Simulation summary

HfSnO₄ in Cmmm, No. 65, neutral vacancy on the O sublattice (next to 1 Hf and 2 Sn), 24-atom cell, from the pure elements by MACE-MPA-0 (machine-learned potential) => formation energy 4.61 eV
ZrMoIr2Si2 in Pmn21, (100) surface, 5.7 Å film by LDA => work function 4.46 eV
ordered AlP₀.₅As₀.₅ in R3m, No. 160, Zn substitutional on Al (next to 1 As and 3 P), under +4.5% of biaxial strain in the (0001) plane ({111} on the underlying cubic axes), 1 in 14 by PBE (remark: doubtful: it includes the strain energy of another functional's geometry) => substitution energy 1.38 eV
FeSi-type RhSn, (001) slab, 10.3 Å film by r2SCAN => surface energy 1.07 J/m²
PdNiSi in P-62m, No. 189, (10-10) slab, 21.3 Å film by PBE => work function 4.71 eV
geikielite (MgTiO₃) in R-3, No. 148, Al substitutional on Mg, 1 in 8 by PBEsol => calculated widest gap near the Fermi level 3.470 eV, calculated gap between filled and empty levels 0.000 eV; vs measured: undoped MgTiO3 (geikielite, R-3): band gap 3.7 eV
Sr₂CoH₆ in Fm-3m, No. 225, (111) slab, 17.2 Å film by LDA => work function 1.12 eV
Fe2O3 in R-3c, (0001) surface, 4.4 Å film by PBEsol (remark: doubtful) => mean distance to the nearest neighbour 1.781 Å, distance between the film's outermost nuclei 3.158 Å, shortest distance between two atoms 1.758 Å